Computed values

r2SCAN meta-GGA gives InKSb<sub>3</sub>P [P2<sub>1</sub>/m] a formation energy from the elements of -0.29 eV atom⁻¹.